DFT results

With r2SCAN+rVV10 with HSE06 band edges, we obtain for P-4m2 InGaP2(100) [zincblende (110)] on P-3m1 HfS2(0001) a VBO (film − the substrate) of 1.10 eV and a CBO (film − the substrate) of 1.03 eV.
With r2SCAN+rVV10, we obtain for the interface between Li(110) and AlN(11−20) (remark: this method failed its lab check) an interfacial work of separation of 1.52 J/m², a work of adhesion (capped at twice the metal surface energy) of 1.10 J/m² and a wetting angle θ of 0 deg.